Relaxed structures from a DFT study of Au on Al's site in Ga7AlAs8 (F-43m)

They can include metastable forms and reference structures, such as a clean host or a free molecule. Learned potentials proposed many of the starting structures, and made any amorphous part.

A periodic cell (Al3As32AuGa28, charge +2, net moment 2 μB), relaxed in DD-RSH-CAM:
64
Lattice="0 11.3396 0 -11.3396 0 0 0 0 11.3396" pbc="T T T"
Ga -2.837 2.844 0.004
Al -11.338 5.681 0.003
Ga -5.665 5.672 0.003
Ga -8.491 8.498 0.004
Al -5.654 11.337 0.003
As -7.086 1.422 1.414
As -1.417 1.417 1.406
As -9.914 4.249 1.414
As -4.25 4.266 1.429
As -7.069 7.085 1.43
As -1.409 7.092 1.395
As -9.919 9.918 1.405
As -4.244 9.927 1.396
Ga -8.494 0.002 2.826
Ga -2.823 0.004 2.82
Ga -11.334 2.842 2.827
Ga -2.811 5.707 2.841
Ga -11.332 8.513 2.819
Ga -5.628 8.524 2.842
Ga -5.639 2.848 2.854
Ga -8.488 5.697 2.855
As -9.949 1.387 4.231
As -4.25 1.397 4.248
As -1.41 4.258 4.239
As -9.939 7.086 4.248
As -7.078 9.926 4.239
As -1.394 9.941 4.23
As -7.178 4.158 4.289
As -4.193 7.141 4.262
Ga -2.797 2.813 5.629
Au -5.668 5.668 5.606
Ga -8.523 8.539 5.629
Al -11.337 -0.001 5.659
Ga -5.665 0.001 5.674
Ga -8.56 2.776 5.711
Ga -11.333 5.671 5.674
Ga -2.78 8.555 5.671
As -7.093 1.394 7.093
As -1.407 1.404 7.092
As -9.942 4.242 7.094
As -4.236 4.182 7.071
As -7.154 7.099 7.071
As -1.413 7.089 7.077
As -9.932 9.929 7.092
As -4.246 9.922 7.078
Ga -2.831 0.007 8.51
Ga -5.67 2.823 8.509
Ga -0.001 2.835 8.518
Ga -8.513 5.667 8.51
Ga -2.839 5.691 8.479
Ga -11.329 8.504 8.51
Ga -5.645 8.497 8.479
Ga -8.5 11.335 8.517
As -9.923 1.412 9.924
As -4.257 1.407 9.932
As -7.091 4.245 9.908
As -1.427 4.253 9.919
As -9.93 7.079 9.932
As -4.263 7.073 9.912
As -7.083 9.908 9.919
As -1.417 9.918 9.914
Ga -11.335 0.002 11.336
Ga -8.495 2.84 11.336
Ga -2.827 8.51 11.328

A periodic cell (Al3As32AuGa28, charge +2), relaxed in DD-RSH-CAM:
64
Lattice="0 11.3396 0 -11.3396 0 0 0 0 11.3396" pbc="T T T"
Ga -8.504 2.832 -0.001
Ga -2.841 2.845 -0.001
Al -0.003 5.696 0.002
Ga -8.491 8.494 -0.001
Al -5.64 11.333 0.002
As -7.09 1.413 1.415
As -1.414 1.425 1.407
As -9.923 4.246 1.415
As -4.248 4.275 1.423
As -7.061 7.088 1.424
As -1.396 7.1 1.398
As -9.911 9.921 1.407
As -4.236 9.94 1.398
Ga -2.82 0.003 2.816
Ga -11.337 2.838 2.833
Ga -5.632 2.85 2.836
Ga -8.486 5.704 2.836
Ga -2.815 5.71 2.817
Ga -11.333 8.515 2.816
Ga -5.625 8.521 2.817
Ga -8.497 11.338 2.833
As -9.939 1.397 4.245
As -1.416 4.274 4.242
As -4.221 7.114 4.236
As -7.062 9.92 4.242
As -1.397 9.938 4.23
As -4.258 1.401 4.251
As -7.152 4.184 4.293
As -9.935 7.079 4.251
Ga -2.834 2.847 5.617
Au -5.652 5.684 5.626
Ga -8.488 8.502 5.617
Ga -2.808 8.527 5.628
Al -0.006 11.33 5.634
Ga -5.677 0.003 5.679
Ga -8.547 2.789 5.703
Ga -11.333 5.659 5.679
As -7.095 1.403 7.1
As -1.417 1.414 7.084
As -9.933 4.241 7.101
As -4.28 4.201 7.134
As -7.135 7.055 7.134
As -1.416 7.095 7.068
As -9.921 9.919 7.084
As -4.24 9.92 7.068
Ga -2.835 0.005 8.499
Ga -5.695 2.806 8.53
Ga -0.01 2.833 8.506
Ga -8.531 5.64 8.531
Ga -2.837 5.716 8.484
Ga -11.331 8.501 8.499
Ga -5.62 8.498 8.484
Ga -8.502 11.326 8.506
As -9.924 1.412 9.918
As -4.249 1.404 9.935
As -7.094 4.242 9.931
As -1.422 4.252 9.922
As -9.932 7.087 9.935
As -4.249 7.087 9.938
As -7.084 9.914 9.922
As -1.411 9.925 9.911
Ga -11.333 0.003 11.332
Ga -5.677 5.659 11.332
Ga -2.817 8.519 11.338
